Computed values

| compound | space group | theory | result |
|---|---|---|---|
| KSr3PtO6 | No. 167 | r2SCAN | Pt-site μ_spin magnitude (incl. SOC) 0.24 μB; net spin magnetic moment including spin–orbit interaction 0.74 μB per formula unit |
| C14H10O10 | No. 2 | r2SCAN+rVV10 | per-atom electron population of the occupied C(2p) states 2.3; C 2p-band center vs. VBM (occupied states) -5.79 eV; per-atom electron population of the occupied H(1s) states 0.4; H 1s-band center vs. VBM (occupied states) -7.75 eV; per-atom electron population of the occupied O(2p) states 4.5; O 2p-band center vs. VBM (occupied states) -5.22 eV |
| Au2Bi2Sb | No. 166 | r2SCAN+rVV10 | closest Au–Sb contact distance 2.85 Å; closest Au–Bi contact distance 2.90 Å |
| VFe4Al3 | No. 123 | r2SCAN | mean atomic volume 12 Å³/atom |
| Cu2InSeS2 | No. 9 | r2SCAN | N(EF) 0.48 per eV per atom |
| MnCoNi14 | No. 38 | r2SCAN | formation energy 0.0 eV/atom |
| Ta3Te4S2 | No. 156 | r2SCAN+rVV10 | N(EF) 0.55 per eV per atom |
| Li2MnV(PO4)2 | No. 11 | r2SCAN+U | formation energy -2.5 eV/atom |
| Ag2(NH3)4SO4 | No. 114 | r2SCAN+rVV10 | nitrogen electric field gradient (Vzz) -3.65 ×10²¹ V/m²; η of the EFG at N 0.06; absolute value of the nuclear quadrupole coupling constant of nitrogen 1.80 MHz; highest NQR transition frequency for N 1.38 MHz; sulfur electric field gradient (Vzz) -0.083 ×10²¹ V/m²; η of the EFG at S 0.00 |
| TiV3O8 | No. 9 | r2SCAN+U | Bader partial charge averaged over Ti sites 2.35 e; Bader partial charge averaged over V sites 2.21 e; Bader partial charge averaged over O sites -1.12 e |
| Li4PdZrO6 | No. 5 | r2SCAN | per-atom electron population of the occupied Pd(4d) states 7.9; Pd 4d-band center vs. VBM (occupied states) -3.61 eV; per-atom electron population of the occupied Zr(4d) states 1.8; Zr 4d-band center vs. VBM (occupied states) -3.35 eV; per-atom electron population of the occupied O(2p) states 5.0; O 2p-band center vs. VBM (occupied states) -2.28 eV |
| K3MnO4 | No. 198 | HSE06 | calculated direct band gap 3.79 eV |